When solid Ru(C7H4BrO2)(acac)2 (C7H4BrO2 has SMILES O=c1ccc(Br)ccc1[O-]) (molecular crystal structure, sp. gr. P21, primitive cell containing 2 f.u.) is calculated with PBE0-D4//rev-vdW-DF2 (remark: the same calculation in rev-vdW-DF2 missed its lab check on differences between like compounds), the energy of sublimation in the static-lattice approximation is 158.5 kJ/mol, the latent heat of sublimation at 298 K, estimated by subtracting 2RT from the static energy is 153.5 kJ/mol and the DFT-D4 dispersion term in the electronic sublimation energy is 160.6 kJ/mol.